DFT results

Compound & Symmetry & Theory & Weight gain in the first step of aluminum uptake [%] \\
\hline
DyAl3 & Pm-3m & r2SCAN & 11.1 \\
Heusler ScCu$_{2}$In & - & r2SCAN & 4.1 \\
Zr$_{2}$Al & I4/mcm & r2SCAN & 6.4 \\
Sc$_{4}$Cu$_{2}$In$_{5}$ & P2/m & r2SCAN & 3.1 \\
Y2CuAl3 & Cm & r2SCAN & 10.0 \\